First-principles data

Compound & Space group & System & Method & Remark & Result \\
\hline
indium gallium zinc oxide InGaZnO4 & P2/m & Se substitutional on O, with its cations ordered, in its lowest form at each charge & HSE06 & not checked against measurements & change in formation energy at a hydrostatic volume change of -1.5% (charge 0) 309 meV; change in formation energy at a hydrostatic volume change of +1.5% (charge 0) -298 meV; change in formation energy at -2% biaxial strain in the (001) plane (charge 0) 16 meV; change in formation energy at +2% biaxial strain in the (001) plane (charge 0) -22 meV; change in formation energy at -1% strain under uniaxial stress along [100] (charge 0) 6 meV; change in formation energy at +1% strain under uniaxial stress along [100] (charge 0) -8 meV \\
acetylacetone (enol) adsorbed on a free sheet of graphene & - & coverage 0.77 per nm², intact & r²SCAN+rVV10 & - & adsorption energy (negative if bound) -0.56 eV \\
an SnS-type monolayer of SnS & - & at -1% biaxial strain, in a form with the polar displacement turned along the zigzag axis, on the polar form's lattice & r2SCAN & not checked against measurements & energy relative to the polar form 188.72 meV per 4-atom cell \\
hydroxylated (0001) surface of α-quartz SiO2 with 9.7 geminal silanol groups nm⁻² & - & etch step (*O)2SiF(OH) + HF(g) + HF(g) → (*O)SiF2(OH) + *OH + HF(g) (HF breaking the Si-O back bond, with a second HF as the proton's relay), 1.44 nm² cell & ωB97M-V//r²SCAN+rVV10 & not checked against measurements; a better way to the gas may need less & desorption energy of the gaseous product 0.46 eV \\
the reaction SiH2I* → SiHI* + H* on Si-terminated tetragonal MoSi2(112) & - & - & harmonic transition-state theory on rev-vdW-DF2 & this method missed its lab check on barriers & log10 of the forward rate constant in s⁻¹ (200 °C) 6.2; log10 of the forward rate constant in s⁻¹ (300 °C) 7.3; log10 of the forward rate constant in s⁻¹ (400 °C) 8.1; log10 of the backward rate constant in s⁻¹ (300 °C, per site at unit coverages) 4.4 \\
ZnO (wurtzite), Mg content 75% of cation sites & - & stress-free, one quasi-random Mg36Zn12O48 cell & LDA & not checked against measurements & electromechanical coupling kt² 24.1 % \\
non-crystalline Si3N4 with 4.3 surface NH2 and 4.3 surface NH per square nanometer & - & reaction N-H* + MoO2Cl2 → N-MoO2Cl* + HCl at a full inhibitor layer of 2,2,6,6-tetramethyl-3,5-heptanedione (enol) (bound by Hthd + NH2* → C11H19O2* + NH3; 1.7 per nm²), 1.16 nm² cell & HSE06-D3(BJ)//r²SCAN+rVV10 & not checked against measurements; its edge-sharing tetrahedra may be unusually reactive; one patch of a glass that a learned potential made; the slab has a lower form & reaction energy (from the separated reactants to the separated products) 0.80 eV \\
alpha-MoB & - & r2SCAN structure & LAK & - & ballistic conductance per area (across the (001) plane) 0.581 ×10¹⁵ S/m²; ballistic conductance per area (across the (100) plane) 0.783 ×10¹⁵ S/m²; ballistic conductance per area (across the (110) plane) 0.764 ×10¹⁵ S/m²; ballistic conductance per area (across the (101) plane) 0.780 ×10¹⁵ S/m²; ballistic conductance per area (across the (111) plane) 0.762 ×10¹⁵ S/m² \\
gas-phase electron-impact dissociative ionization e + GaO(OH) → Ga(OH)⁺ + O + 2e & - & - & CCSD(T)//ωB97X-D3(BJ) & not checked against measurements & thermochemical threshold energy at 0 K 12.95 eV \\
O_i near the a-HfO2/a-InGaZn4O7 interface & - & 3.3 Å into the amorphous InGaZn4O7 from interface 1, bonded to 1 O + 2 Zn at charge 0, bonded to 1 Hf + 3 Zn at charge -2, Fermi level at the VBM of amorphous InGaZn4O7, against O2 molecules & HSE06 & one site in one model; includes a wider rearrangement of the stack; the defect moves or rebonds away from this site; not converged with the cell's size; its depth differs with its charge; not checked against measurements & formation energy (charge -2) 3.99 eV \\
BH2OH* on W(110) & - & - & detailed balance with unit sticking on rev-vdW-DF2 & this method missed its lab check on binding energies & log10 of the desorption rate constant in s⁻¹ (200 °C) -7.0; log10 of the desorption rate constant in s⁻¹ (300 °C) -2.7; log10 of the desorption rate constant in s⁻¹ (400 °C) 0.3 \\
amorphous In-Zn oxide (In:Zn = 1:1) & - & O atom (bonded to 3 In and 1 Zn; 2.71 Å from the defect) at an O vacancy holding one H (charge +1; as H on metal; the missing O was bonded to 3 In and 1 Zn; nearest metals In at 2.0 Å, In at 2.3 Å, In at 2.5 Å, Zn at 2.6 Å and Zn at 2.6 Å) & r2SCAN & such values missed their lab check; a learned potential made the glass & quadrupole coupling C_Q of ¹⁷O 3.20 MHz; field-gradient asymmetry η 0.74 \\
Cu2O(100) with 5.6×10¹⁴ cm⁻² bridging OH (copper native oxide model) & - & reaction C4H9S* + H2 → BuSH + H* at a full inhibitor layer of butanethiol (bound by BuSH + OH* → C4H9S* + H2O; 5.6 per nm²), 1.43 nm² cell & ωB97M-V//r²SCAN+rVV10 & r2SCAN+rVV10 missed its lab check on layers' densities and losses & reaction energy (from the separated reactants to the adsorbed products) 1.41 eV; reaction energy (from the separated reactants to the separated products) 1.73 eV; desorption energy of the gaseous product 0.32 eV \\
H3PO4-aided reaction of Si(NH2)3-N(SiH3)2 (SiN cluster model) with liquid water to break the Si-N bond & - & 3 further explicit waters, etchant at 1 mol/L, associative path & ωB97M-V/SMD//B3LYP-D4 & this method missed its lab check & electronic energy of the product complex relative to the separated reactants -175.0 kJ/mol \\
clean Ru(0001) surface & - & reaction C2H3O2* + H2 → AcOH + H* at a full inhibitor layer of acetic acid (bound by AcOH → C2H3O2* + ½ H2; 7.6 per nm²), 1.57 nm² cell, gas at 10 Pa & transition-state theory on optB88-vdW//r²SCAN+rVV10 & r2SCAN+rVV10 missed its lab check on layers' densities and losses; includes a rearrangement of the surface & log10 of the net rate per site in s⁻¹, ignoring competing reactions (150 °C) -16.5; log10 of the net rate per site in s⁻¹, ignoring competing reactions (250 °C) -12.9; log10 of the net rate per site in s⁻¹, ignoring competing reactions (350 °C) -10.4; log10 of the net rate per site in s⁻¹, ignoring competing reactions (450 °C) -8.6 \\
non-crystalline In–Ga–Zn oxide with [In]:[Ga]:[Zn] = 2:1:3 & - & In atom (bonded to 4 O and 1 H; to 5 O without the defect; 1.79 Å from the defect) at an O vacancy holding one H (charge -1; as H on metal; the missing O was bonded to 2 In and 2 Zn; nearest metals Zn at 1.9 Å, In at 1.9 Å, Zn at 2.3 Å, In at 2.6 Å and Zn at 3.7 Å) & HSE06 on r²SCAN geometries & such values missed their lab check, which had only other elements; a learned potential made the glass; it may ionize in a larger cell; metals trap two of the electrons, and in HSE06 such forms are almost never as stable as charge +1 & quadrupole coupling C_Q of ¹¹⁵In -259 MHz \\
added oxygen atom in amorphous Ta4N & - & mean over cells, without zero-point energy & RPBE on rescaled r²SCAN geometries & not checked against measurements; a most stable site has a host atom moved to another place, and a lower one may have been missed; for H in metallic glasses such barriers are mostly above the measured ones; a learned potential made the glass & activation energy of diffusion 1.86 eV \\
α-quartz GeO2 & - & vacancy on the O sublattice, charge +2 & r2SCAN & such values missed their lab check & initial-state O 1s binding-energy shift from the perfect crystal (one atom 3.1 Å from the defect's centre, the higher in value of 2 sorts there) 1.26 eV; initial-state O 1s binding-energy shift from the perfect crystal (one atom 3.2 Å from the defect's centre) 1.29 eV; initial-state O 1s binding-energy shift from the perfect crystal (one atom 3.5 Å from the defect's centre) 0.81 eV; initial-state O 1s binding-energy shift from the perfect crystal (one atom 3.7 Å from the defect's centre) 0.89 eV; initial-state Ge 2p binding-energy shift from the perfect crystal (one atom 3.9 Å from the defect's centre) 1.56 eV; initial-state Ge 2p binding-energy shift from the perfect crystal (one atom 4.3 Å from the defect's centre) 1.02 eV \\
bare, unpassivated (10-10) AlN & - & intact adsorbed CO, coverage 1.08 per nm² & r²SCAN on r²SCAN+rVV10 geometries & - & shift of the vacuum level by the adsorbate (relative to the adsorbate-free surface) -0.11 eV \\
Hf0.5Zr0.5O2 in the polar orthorhombic Pca2_1 phase & - & clamped to the polar phase's (111) plane at -2% biaxial strain, in its own lowest orientation, one quasi-random Hf16Zr16O64 cell & r²SCAN+rVV10 & - & mean Bader charge of Hf 2.73 e; mean Bader charge of Zr 2.69 e; mean Bader charge of O -1.35 e \\
the gas-phase dissociative ionization e⁻ + CuCp(NH3) → Cu(NH3) + Cp⁺ + 2 e⁻ & - & - & r²SCAN-D4//ωB97X-D3(BJ) & not checked against measurements & thermochemical threshold energy at 0 K 11.36 eV \\
Al single atom on defective free-standing 1H-MoS2 monolayer with a seven-atom vacancy (1 Mo + its 6 S neighbours) & - & - & r²SCAN+rVV10 & not checked against measurements; the empty opening is metastable; the atom falls into the opening, which then holds it; leaving the opening costs more & barrier to pass through the sheet from where it lands 0.00 eV \\
beta-Ga2O3 & C2/m & Ag substitutional on Ga, on the Ga site with 6 O neighbours at a mean 2.00 Å, net spin 1 μB at charge +1 and 2 μB at charge 0 & HISS + one-dimensional multiphonon theory with HSE06 coupling & the host also self-traps holes; from an extrapolated curve; such values missed their lab check badly, and real capture can be far faster & direct multiphonon capture cross-section at 300 K (hole capture at charge 0) 3.3e-15 cm² \\
gaseous bis(acetylacetonato)zinc (Zn(acac)2) & - & C atom (bonded to 3 H and C; one of 4 alike), isolated molecule & r²SCAN on r²SCAN+rVV10 geometries & - & Bader charge of C (ground state) 0.02 e; Bader charge of C (with the core hole, counting its charge) -1.14 e \\
CH2C(O)CHC(C)O* dissociation into CH2C(O)CHCO* and C* on Co(0001) & - & - & optB88-vdW//rev-vdW-DF2 & not checked against measurements & reaction energy (each species adsorbed separately) 0.25 eV \\
single-atom Au adsorbate on free-standing puckered GeSe monolayer & - & - & rev-vdW-DF2 & not checked against measurements & formation energy when neutral (from fcc Au) 1.76 eV \\
O interstitial in a TiN(001)/monoclinic HfO2(010)/TiN(001) stack & - & 2.3 Å inside the electrode from interface 1, 9.4×10¹³ per cm² & PBEsol & one site in one model; the defect moves or rebonds away from this site; not checked against measurements & formation energy at the electrode's Fermi level (against O2 molecules) -0.05 eV \\
gaseous GaMe2(O2CH)⁺ & - & doublet, cation of: (formato)dimethylgallium & ωB97X-D3(BJ) & - & Hirshfeld charge on the Ga atom 0.69 e; least positive Hirshfeld charge on one methyl ligand 0.07 e; most positive Hirshfeld charge on one methyl ligand 0.29 e; Hirshfeld charge on the formato ligand -0.05 e; Hirshfeld spin population on the Ga atom 0.15; lowest Hirshfeld spin population on one methyl ligand 0.13 \\
zinc sulfide ZnS & P63mc & slip along [0001] on the (10-10) plane, between atomic planes 2.20 Å apart & PBEsol on r²SCAN geometries & not checked against measurements; a relaxation didn't converge; the crystal came apart on this path, so it's no barrier to slip & unstable stacking fault energy (relaxed only along the normal) 1432 mJ/m² \\
short-circuited CoAl(110)/wurtzite GaN(0001)/CoAl(110) capacitor & - & 8 cation planes thick, CsCl-type CoAl strained to fit the film, abrupt single-domain model, at the interface that the polarization points away from & r²SCAN+rVV10 & not checked against measurements & areal density of contacts from the film's N to the electrode's Al 9.1 per nm²; shortest length of contacts from the film's N to the electrode's Al 1.94 Å; mean length of contacts from the film's N to the electrode's Al 2.02 Å; areal density of contacts from the film's N to the electrode's Co 6.8 per nm²; shortest length of contacts from the film's N to the electrode's Co 2.08 Å; mean length of contacts from the film's N to the electrode's Co 2.17 Å \\
non-crystalline In–Ga–Zn oxide with [In]:[Ga]:[Zn] = 1:3:6 & - & O atom (neighbours Zn at 1.83 Å (which has 2 O), Zn at 1.92 Å (4 O), Zn at 2.00 Å (4 O), Zn at 2.48 Å (4 O); 4.19 Å from the defect) at an O vacancy holding one H (charge 0; as H on metal; the missing O was bonded to 2 Ga and 1 Zn; nearest metals Ga at 1.8 Å, Zn at 2.0 Å, Ga at 2.4 Å, Zn at 2.5 Å and Zn at 3.1 Å) & HSE06 on r²SCAN geometries & a learned potential made the glass; it may ionize in a larger cell; this form is never the stable one in HSE06 & net s spin on the atom (in its PAW sphere) 0.006 electrons; net p spin on the atom (in its PAW sphere) 0.051 electrons \\
reaction Rh(acac)(CO)2* + O* → Rh(CH3C(O)CHC(CH2)O)(CO)2* + OH* on Rh(111) precovered with 7.6 O per nm² & - & 1.57 nm² cell, acac: acetylacetonate & RPBE//rev-vdW-DF2 & the layer rearranges into a higher form than its reference, and a lower one may exist; the search may have missed a lower arrangement of the layer; the clean surface's cell may differ in width & energy of the transition state less that on the clean surface, both relative to the gas 3.24 eV \\